First-principles data

r2SCAN+rVV10+SOC predicts that K2PbSeTe (space group P21/m) has a theoretical minimum direct band gap of 1.327 eV.
LDA gives the point defect Au_{B} in wurtzite BP (space group P63mc) (1 in every 36 substituted) (remark: doubtful: it includes the strain energy of another functional's geometry) a ΔE_sub of 4.11 eV.